Formula & Symmetry & Case & experimental value & Method & Remark & Formation energy [eV per atom] \\
\hline
ZrTiN2 & R-3m & - & - & LDA & - & -2.2 \\
YNiSi$_{3}$ & Cmmm & - & - & GGA-PBEsol & - & -0.8 \\
thallium zinc titanium sulfide Tl2ZnTiS4 & C2/m & - & - & GGA-PBE & - & -0.7 \\
FeCo3 & P4/mmm & - & - & MACE-MPA-0 (machine-learned potential) & doubtful: it relaxed to a cell whose proportions differ from the given one's by over 8% & 0.0 \\
Ga$_{2}$TeSe & P$\bar{6}$m2 & - & - & PBE+D3(BJ) & - & -0.4 \\
TaNbN$_{2}$ & P$\bar{6}$ & - & - & r²SCAN & doubtful: it includes the strain energy of another functional's geometry & -1.4 \\
CdHg$_{3}$S$_{3}$Se & Amm2 & - & - & PBE+D3(BJ) & doubtful: it includes the strain energy of another functional's geometry & -0.3 \\
Zn3S2Se & I-4m2 & - & - & GGA-PBE & - & -0.8 \\
yellow-phase CsSnI$_{3}$ & Pnma & - & - & PET-OMat-S (machine-learned potential) & - & -1.1 \\
ScInN2 & P3m1 & - & - & r²SCAN & - & -1.1 \\
TaNbIr$_{2}$ & P4/mmm & - & - & r²SCAN & doubtful: it includes the strain energy of another functional's geometry & -0.6 \\
quartz (SiO$_{2}$) & P3$_{1}$21 & - & formation enthalpy = -911 kJ/mol (α-quartz, 298 K) & LDA & doubtful: it includes the strain energy of another functional's geometry & -3.1 \\
Sr$_{2}$InNbO$_{6}$ & P4/mmm & - & - & LDA & doubtful: it includes the strain energy of another functional's geometry & -3.0 \\
Fe$_{2}$PtNi & R$\bar{3}$m & - & - & LDA & doubtful: it includes the strain energy of another functional's geometry & 0.1 \\
NiIn$_{3}$ & P4/mmm & - & - & GGA-PBEsol & doubtful: it includes the strain energy of another functional's geometry & 0.0 \\
AlB2-type WB$_{2}$ & - & - & - & GGA-PBEsol & - & -0.1 \\
SrBaTi2O6 & P4/mmm & - & - & GGA-PBEsol & - & -3.3 \\
Co$_{2}$CuAl$_{3}$ & C2/m & - & - & GGA-PBE & - & -0.2 \\
In$_{4}$GaPAs$_{4}$ & I4mm & - & - & PET-OMat-S (machine-learned potential) & - & 0.0 \\
MnGa$_{2}$S$_{4}$ & I$\bar{4}$ & FM spin arrangement & - & GGA-PBE & doubtful: it includes the strain energy of another functional's geometry & -0.7 \\
Ba3Hg3As2P & P-6 & - & - & GGA-PBE & - & -0.6 \\
H$_{4}$MgCdO$_{4}$ & C2/m & - & - & r2SCAN+D3(BJ) & - & -1.5 \\
Co$_{2}$Pt$_{5}$RuSi$_{8}$ & Cm & - & - & GGA-PBEsol & - & -0.7 \\
MgSn$_{3}$O$_{4}$ & P4mm & - & - & optB88-vdW & - & -1.7 \\